DFT results

r2SCAN run on bcc Ag finished: Fermi velocity averaged over the Fermi surface = 14.45 10⁵ m/s
PBEsol+U run on FeOF (Pmn21), -1.2% (001) biaxial strain finished: max. atomic spin moment ms = 4.219 Bohr magnetons [expt.: unstrained FeOF (tetragonal, P42/mnm): ordered moment 4.8 μB (for Fe, neutron diffraction)]
GLLB-SC run on PbCl2 (P42/mnm) finished: electron effective mass = 0.70 m_e
PBE run on VMnB4 (Pmmm) finished: electronic density of states near the Fermi level (within about 0.2 eV) = 0.414 states/eV per atom, spin polarization near the Fermi level = 8.13 %, max. atomic spin moment ms = 1.677 Bohr magnetons
PBEsol run on LiAgTa2O6 (R32), +3% (0001) biaxial strain finished: εzz (z normal to the (0001) plane) = -2.559 %
PBEsol run on LiIn (P4/mmm) finished: electronic density of states near the Fermi level (within about 0.2 eV) = 0.288 states/eV per atom, Fermi velocity averaged over the Fermi surface = 11.91 10⁵ m/s
MACE-MPA-0 (machine-learned potential) run on Ge11Si (P3m1) finished: minimum optical phonon frequency ω_min at the Γ point (imaginary modes negative) = 42.59 cm^-1
PBE run on Co6HfZr2Si6 (C2/m) finished: average volume per atom = 13 Å3/atom